First-principles data

In-Ga-O in the amorphous phase (In:Ga at. ratio 1:2), Ga atom (neighbours O at 1.83, 1.84 and 1.87 Å; H at 1.62 Å; nearest metal Ga at 3.00 Å; 1.44 Å from the defect) at an O vacancy holding one H (charge -1; as H on metal; the missing O was bonded to 1 In and 3 Ga; nearest metals Ga at 1.4 Å, Ga at 2.0 Å, Ga at 2.3 Å, In at 3.1 Å and Ga at 3.3 Å)
functional: r²SCAN
remark: such values missed their lab check; a learned potential made the glass; metals trap two of the electrons, and in HSE06 such forms are almost never as stable as charge +1
nuclear quadrupole coupling constant C_Q of ⁷¹Ga: -20.3 MHz
asymmetry ηQ of the quadrupole coupling tensor: 0.67

Ga-Zn-O in the amorphous phase (Ga:Zn at. ratio 1:1), Ga atom (bonded to 4 O; 3.83 Å from the defect) at an O vacancy holding one H (charge +1; as H on metal; the missing O was bonded to 2 Ga and 1 Zn; nearest metals Ga at 1.8 Å, Ga at 1.9 Å, Zn at 2.6 Å, Zn at 2.9 Å and Ga at 3.3 Å)
functional: LAK on r2SCAN geometries
remark: such values missed their lab check; a learned potential made the glass
nuclear quadrupole coupling constant C_Q of ⁷¹Ga: 9.4 MHz

a-InGaZnO (In:Ga:Zn = 3:1:1), Ga atom (bonded to 4 O; 3.47 Å from the defect) at an O vacancy with one H 2.2 Å away (charge -1; as H on metal; the missing O was bonded to 4 In; the metals nearest to the vacant site are In at 1.8 Å, In at 2.0 Å, In at 2.4 Å, In at 2.6 Å and In at 3.7 Å)
functional: HSE06 on r2SCAN geometries
remark: such values missed their lab check; a learned potential made the glass; it may ionize in a larger cell; metals trap two of the electrons, and in HSE06 such forms are almost never as stable as charge +1
nuclear quadrupole coupling constant C_Q of ⁷¹Ga: 12.9 MHz

In-Ga-O in the amorphous phase (In:Ga at. ratio 1:5), Ga atom (bonded to 4 O; 2.99 Å from the defect) at an O vacancy (charge +2; the missing O was bonded to 3 Ga; nearest metals Ga at 2.1 Å, Ga at 2.4 Å, Ga at 3.0 Å, Ga at 3.1 Å and Ga at 3.6 Å)
functional: r²SCAN
remark: such values missed their lab check; a learned potential made the glass; includes a lasting rearrangement of the glass
nuclear quadrupole coupling constant C_Q of ⁷¹Ga: -34.0 MHz
asymmetry ηQ of the quadrupole coupling tensor: 0.76

Ga-Zn-O in the amorphous phase (Ga:Zn at. ratio 2:1), Ga atom (bonded to 5 O; to 4 O without the defect; 3.13 Å from the defect) at an O vacancy (charge +2; the missing O was bonded to 2 Ga and 1 Zn; nearest metals Ga at 2.3 Å, Zn at 2.3 Å, Ga at 2.4 Å, Ga at 3.1 Å and Ga at 3.4 Å)
functional: LAK on r2SCAN geometries
remark: such values missed their lab check; a learned potential made the glass
nuclear quadrupole coupling constant C_Q of ⁷¹Ga: -15.6 MHz

amorphous In-Ga-Zn oxide (In:Ga:Zn = 2:3:1), Ga atom (bonded to 5 O; 2.88 Å from the defect) at an O vacancy holding two H (charge +2; as one H on metal and a hydroxyl; the missing O was bonded to 1 In and 2 Ga; nearest metals Ga at 1.8 Å, In at 2.2 Å, Ga at 2.5 Å, Ga at 3.4 Å and Ga at 3.8 Å)
functional: r²SCAN
remark: such values missed their lab check; a learned potential made the glass
nuclear quadrupole coupling constant C_Q of ⁷¹Ga: 8.6 MHz
asymmetry ηQ of the quadrupole coupling tensor: 0.82

a-InGaZnO (In:Ga:Zn = 1:4:1), Ga atom (bonded to 5 O; 3.53 Å from the defect) at an O vacancy holding one H (charge +1; as H on metal; the missing O was bonded to 1 In, 2 Ga and 1 Zn; nearest metals Ga at 1.8 Å, Zn at 2.1 Å, Ga at 2.3 Å, In at 2.4 Å and Ga at 3.5 Å)
functional: HSE06 on r2SCAN geometries
remark: such values missed their lab check; a learned potential made the glass
nuclear quadrupole coupling constant C_Q of ⁷¹Ga: 11.9 MHz

Ga-Zn-O in the amorphous phase (Ga:Zn at. ratio 5:1), Ga atom (bonded to 4 O at 1.84 to 1.89 Å) (the lower in coupling of 2 such), undefected host, quenched structure no. 7
functional: HSE06 on r2SCAN geometries
remark: such values missed their lab check; a learned potential made the glass
nuclear quadrupole coupling constant C_Q of ⁷¹Ga: -15.7 MHz

amorphous Ga2O3, Ga atom (bonded to 4 O; to 5 O without the defect; 2.27 Å from the defect) at an O vacancy holding one H (charge +1; as H on metal; the missing O was bonded to 3 Ga; nearest metals Ga at 1.8 Å, Ga at 2.2 Å, Ga at 2.3 Å, Ga at 3.1 Å and Ga at 3.6 Å)
functional: r²SCAN
remark: such values missed their lab check; a learned potential made the glass
nuclear quadrupole coupling constant C_Q of ⁷¹Ga: 18.4 MHz
asymmetry ηQ of the quadrupole coupling tensor: 0.62